gaseous SiCl(OMe), name: chloro(methoxo)silicon
functional: ωB97M-V//ωB97X-D3(BJ)
proportion of Si 3s character in the vertically ionised molecular orbital: 39 %
proportion of Si 3p character in the vertically ionised molecular orbital: 26 %
proportion of Cl 3p character in the vertically ionised molecular orbital: 25 %
r_rms of the orbital vacated on vertical ionisation: 1.7 Å

gaseous Si(OEt)2, name: diethoxosilicon
functional: ωB97M-V//ωB97X-D3(BJ)
proportion of Si 3s character in the vertically ionised molecular orbital: 39 %
proportion of Si 3p character in the vertically ionised molecular orbital: 28 %
proportion of O 2p character in the vertically ionised molecular orbital: 23 %
proportion of C 2p character in the vertically ionised molecular orbital: 4 %
r_rms of the orbital vacated on vertical ionisation: 1.7 Å